When an O atom (bonded to 1 In and 3 Zn; 2.74 Å from the defect) at interstitial H (charge -1; as a hydroxyl; nearest metals Zn at 2.4 Å, Zn at 2.4 Å, Zn at 2.5 Å, In at 2.7 Å and Ga at 2.8 Å) in InGaZnO$_4$ with an amorphous structure is calculated with r2SCAN meta-GGA (remark: such values missed their lab check; a learned potential made the glass; metals trap two of the electrons, and in HSE06 such forms are almost never as stable as charge +1; includes a lasting rearrangement of the glass), the quadrupole coupling C_Q of ¹⁷O is 2.35 MHz and the field-gradient asymmetry η is 0.55. We ran r2SCAN+rVV10//rev-vdW-DF2 on the reaction MoH2Cp2* + O* → MoH2(cyclo[CCHCHCHCH])(Cp)* + OH* on Mo(321) (remark: the same calculation in rev-vdW-DF2 missed its lab check; a much lower path may exist) and found that its activation barrier from the separately adsorbed reactants is 2.38 eV. When the gas-phase reaction WF3 → WF2 + F is calculated with a collision-limit estimate on ωB97M-V//PBE0-D3(BJ) with Lindemann falloff (remark: not checked against measurements; spin-orbit coupling is treated only roughly; a ground state's spin is unsure), the log10 of an upper bound on the rate constant in s⁻¹ (300 °C, in 100 Pa of N2) is -32.8. When the gas-phase reaction BH2N(CH3)2 → BH2NCH3 + CH3 is calculated with PBE0-D3(BJ) (remark: not checked against measurements), the reaction enthalpy at 298 K is 357.8 kJ/mol and the reaction entropy at 298 K and 1 bar is 193 J/(mol K). We ran RPBE//rev-vdW-DF2 on Al(N(CH3)2)2Cp adsorbed on Al-terminated Al3Ta(110) (remark: the same calculation in rev-vdW-DF2 missed its lab check) and found that its formation energy (against Al(N(CH3)2)2Cp(g)) is -1.03 eV and its formation energy (against Al(s), CH4(g), NH3(g) and H2(g)) is 9.93 eV. When 4H-SiC (P63mc) with P on 1.56% of the C sites (7.6×10²⁰ cm⁻³) (periodic array of neutral dopants, site beside 4 Si (hexagonal), at the undoped r2SCAN lattice, site symmetry 3m, no spin-orbit coupling) is calculated with r2SCAN meta-GGA (remark: not checked against measurements; another form is close in energy, and other methods may prefer it), the Fermi level above the conduction band edge (undoped host with as many electrons in rigid bands) is 0.290 eV and the density of states at the Fermi level (undoped host with as many electrons in rigid bands) is 5.7e+21 per eV per cm³. When CH$_4$* → CH$_3$* + H* on Co/Si-terminated CoSi(100) is calculated with optB88-vdW//rev-vdW-DF2 (remark: not checked against measurements), the reaction energy (each species adsorbed separately) is 0.22 eV. When a Mn$_{\mathrm{Si}}$ center in diamond cubic silicon (charge -1, spin 2, about Cs symmetry, nucleus: Si with 4 Si at 2.33 to 2.36 Å, 3.89 Å from the atom with the most spin, mean of 2 alike) is calculated with PBEsol on HSE06 geometries (remark: may be spin-contaminated; the isotropic part lacks core polarization), the isotropic ²⁹Si hyperfine coupling a is -6.28 MHz and the axial ²⁹Si hyperfine coupling b (A∥ = a + 2b) is -0.55 MHz. When a C$_{\mathrm{O}}$ center in monoclinic zirconium dioxide (charge +1, spin 1/2, on the O site with 3 Zr at a mean 2.09 Å, about C1 symmetry, nucleus: Zr with 6 O at 2.08 to 2.26 Å and 1 C at 2.29 Å, 2.29 Å from the atom with the most spin) is calculated with HSE06 hybrid DFT (remark: this charge is never the stable one; the isotropic part lacks core polarization), the axial ⁹¹Zr hyperfine coupling b (A∥ = a + 2b) is -1.78 MHz. We ran HSE06 on r2SCAN geometries on an In atom (with a share of the trapped electrons; neighbours O at 2.21, 2.21, 2.22, 2.22 and 2.27 Å; nearest metal In at 2.84 Å; 2.5 Å from the defect) at an O vacancy holding one H (charge -1; as H on metal; the missing O was bonded to 3 In and 1 Zn; nearest metals In at 1.9 Å, Zn at 2.3 Å, In at 2.3 Å, In at 2.5 Å and In at 3.7 Å) in a-InGaZnO (In:Ga:Zn = 5:1:3) (remark: such values missed their lab check, which had only other elements; a learned potential made the glass; it may ionize in a larger cell; metals trap two of the electrons, and in HSE06 such forms are almost never as stable as charge +1) and found that its quadrupole coupling C_Q of ¹¹⁵In is 88 MHz and its field-gradient asymmetry η is 0.86. When the bound vacancy–phosphorus pair in cubic Ir (iridium) [No. 225] (P next to 12 Ir, including the vacancy's formation, P taken from P2 gas) is calculated with RPBE on rescaled r2SCAN geometries (remark: not checked against measurements), the solution energy (without zero-point energy) is 0.47 eV and the solution energy (with zero-point energy from r2SCAN) is 0.48 eV. We ran ωB97M(2)//PBE0-D3(BJ) on the gas-phase reaction NbBr5 + H2O → NbBr4(OH) + HBr (remark: not checked against measurements) and found that its reaction enthalpy at 298 K is 8.0 kJ/mol.